DFT results

When AgCa2SbSe4 in P2/m is calculated with r2SCAN+rVV10, the me* is 0.29 m₀. When Zn2AgV in P4/mmm is calculated with r²SCAN, the average volume per atom is 14.8 A^3/atom. We ran r²SCAN on Zn3AgSr4 in Pmm2 and found that its mean net atomic charge of Sr from Bader analysis is 1.24 e, its mean net atomic charge of Ag from Bader analysis is -1.40 e and its mean net atomic charge of Zn from Bader analysis is -1.18 e. When CdNp2F11 in Ibam is calculated with r2SCAN+U, the Drude plasma frequency is 0.64 eV, the root mean square (RMS) electron velocity on the Fermi surface is 0.84 ×10⁵ m/s, the interconnect figure of merit ρλ is 109 ×10⁻¹⁶ Ω m², the min. plasma freq. is 0.25 eV, the largest principal plasma frequency is 0.98 eV and the resistivity–mean free path product along the best axis is 48.5 ×10⁻¹⁶ Ω m².